Calculated properties

compound; system; method; remark; harmonic ν(O-H) [cm^-1]; O–H distance [Å]; Bader atomic charge of H [e]
H interstitial in amorphous InGaZnO4; q = -1, hydroxyl, d(O–Zn) = 2.09, 2.28 Å, d(O–In) = 2.18 Å, d(H···O) = 2.49 Å to the next O; r2SCAN meta-GGA; "a learned potential made the glass; this method's wavenumbers just missed their lab check"; 3656; 0.972; 0.59